Simulation summary

1. reaction Ru(acac)* → Ru(CH3C(O)CHC(CH2)O)* + H* on Ru(10-15), acac: acetylacetonate: r2SCAN+rVV10//rev-vdW-DF2 (remark: the same calculation in rev-vdW-DF2 missed its lab check) intrinsic activation energy of the surface step, from the adsorbed reactant 0.30 eV
2. interstitial N at the coincidence interface of Si-terminated CoSi2(111) with two sheets of graphene, one solute atom per 1.10 nm², matched at 3:7 surface cells, rotated by 10.9°, graphene strained by 0.1% and 0.1%: RPBE+D4 (remark: not checked against measurements; an idealized interface, with no sites tried inside the graphene) minimum segregation energy over all sites, referenced to an interstitial site in bulk CoSi2 (negative = attractive) -1.21 eV
3. polar orthorhombic (Pca21) Hf0.5Zr0.5O2 with La on 12.5% of the cation sites and Ta on 12.5% of the cation sites, stress-free, one quasi-random Hf12Zr12La4Ta4O64 cell, uniform polarization reversal with the polar and spacer layers swapping roles: DFT-LDA (remark: not checked against measurements; the polar phase is strongly distorted) end-point energy difference of the switching path (final minus initial) at fixed dopant arrangement -14.8 meV per formula unit, P_sp (half the switching charge along c) 49.2 μC cm⁻²
4. low-density a-InGaZnO4 model with ρ = 5.53 g·cm⁻³, O atom (bonded to 2 In and 1 Ga; to 3 In and 1 Ga without the defect; 3.55 Å from the defect) at interstitial H (charge -1; as a hydroxyl; nearest metals Zn at 2.5 Å, Ga at 2.6 Å, In at 2.7 Å, Zn at 2.8 Å and Ga at 3.0 Å): LAK on r2SCAN geometries (remark: such values missed their lab check; a learned potential made the glass; the structure isn't a minimum in HSE06; metals trap two of the electrons, and in HSE06 such forms are almost never as stable as charge +1; includes a lasting rearrangement of the glass) NQCC C_Q for ¹⁷O -2.99 MHz
5. twin boundary along (311) in the β phase of tin: r2SCAN meta-GGA (remark: r2SCAN puts another bulk phase lower; may depend on the cell's size; the boundary is a wide layer) largest cavity radius, center to nearest nucleus 2.61 angstrom
6. one added water molecule (whole or as two hydroxyls) in amorphous In-Ga-Zn oxide (In:Ga:Zn = 1:3:6), Fermi level at the conduction band minimum, against water vapour: DD-PBE0 (remark: a learned potential made the glass; not checked against measurements, and a related check on crystals missed; without dispersion) standard deviation over sites beside voids of the formation energy (charge 0, as two hydroxyls) 0.43 eV, standard deviation over sites beside voids of the formation energy (charge 0, as a whole molecule) 0.25 eV
7. gas-phase reaction Zn(tBu)Cl → ZnHCl + Me2C=CH2: r2SCAN-D4//PBE0-D3(BJ) (remark: not checked against measurements) reaction enthalpy ΔH_r at T = 298 K 77.3 kJ/mol
8. the gas-phase reaction TeH(vinyl) → TeH2 + C2H2: transition-state theory on r2SCAN-D4//PBE0-D3(BJ) (remark: not checked against measurements) log10 k∞ (s⁻¹) at 200 °C -11.2, log10 k∞ (s⁻¹) at 300 °C -6.7, log10 k∞ (s⁻¹) at 400 °C -3.5
9. polar o-phase (Pca21) ZrO2 (011) film with 12 layers of metal ions and vacuum on both sides, polar axis c, with 3 H2O taken up on each face and 1 × (H⁺ taken off on the positive face and H⁺ added on the negative face) per 38 Å² cell: r2SCAN+rVV10 (remark: not checked against measurements) interlayer separation Δz between cation planes 1 and 2 (plane 1 at the positive polar surface) 1.671 angstrom, interlayer separation Δz between cation planes 2 and 3 (plane 1 at the positive polar surface) 1.849 angstrom, interlayer separation Δz between cation planes 3 and 4 (plane 1 at the positive polar surface) 1.775 angstrom, interlayer separation Δz between cation planes 4 and 5 (plane 1 at the positive polar surface) 1.800 angstrom, interlayer separation Δz between cation planes 5 and 6 (plane 1 at the positive polar surface) 1.788 angstrom, interlayer separation Δz between cation planes 6 and 7 (plane 1 at the positive polar surface) 1.796 angstrom
10. the reaction PF2O* → PFO* + F* on Rh(211): RPBE//rev-vdW-DF2 (remark: not checked against measurements) ΔE_rxn (species adsorbed separately) -0.01 eV
11. ZrCp(NMe2)3 adsorbed on hydroxylated wurtzite ZnO(10-10), with 3.0 terminal OH, 3.0 bridging OH and 3.0 H2O per nm², coverage 0.75 per nm², intact: ωB97M-V//r2SCAN+rVV10 (remark: not checked against measurements; at best metastable, as a reacted form is lower in r2SCAN+rVV10) adsorption energy, negative when adsorption is favourable -1.04 eV
12. rearranged hydroxyl-terminated (OH) hexagonal La2O3(0001) slab after HF adsorption at 1.7 molecules nm⁻², 1.20 nm² cell: r2SCAN+rVV10 (remark: a rebuilt layer, which a real surface needn't reach) mean Bader charge before the modification, lifted surface O bonded to 1 H of the added atoms -1.38 e, post-modification mean Bader charge, lifted surface O bonded to 1 added H -1.30 e, O–La bond length before modification, averaged over the intact back bonds of raised surface O bonded to 1 added H 2.357 angstrom, d_avg of uncleaved oxygen–lanthanum back bonds once the surface is modified (lifted surface O carrying 1 added H) 2.599 angstrom